Calculated properties

When the reaction [C7H6O]* + Ru(tmm)(CO)3 → [C7H6O]Ru(tmm)(CO)2* + CO (Ru(tmm)(CO)3 = tricarbonyl(trimethylenemethane)ruthenium) at a full inhibitor layer of benzaldehyde (bound by benzaldehyde → benzaldehyde*; 2.2 per nm²) on bare (100) face of TiN (1.78 nm² supercell, gas pressure 10 Pa) is calculated with transition-state theory on optB88-vdW//r2SCAN+rVV10 (remark: not checked against measurements; a higher saddle may lie on the way; an unconfirmed saddle; other bonds change too; with estimated vibrations), the E<sub>a</sub>(from adsorbed state, 250 °C) in the Arrhenius rate law is 1.57 eV, the log10 of the rate constant from the adsorbed state in s⁻¹ at 250 °C is -2.0 and the base-10 logarithm of the reactive sticking coefficient, 250 °C is -15.9.
When the reaction Hf(NMe2)4 → C8H23HfN4* + H* (by C-H scission; Hf(NMe2)4 = tetrakis(dimethylamido)hafnium) at a full inhibitor layer of hexanethiol (bound by HexSH → C6H13S* + ½ H2; 6.1 per nm²) on bare (110) face of tungsten (1.48 nm² supercell, gas pressure 10 Pa) is calculated with transition-state theory on r2SCAN+rVV10 (remark: not checked against measurements; from a constrained structure, not a true saddle; the inhibitors move aside, over an unknown barrier; with estimated vibrations), the log10 of the rate constant from the adsorbed state in s⁻¹ at 250 °C is -88.4.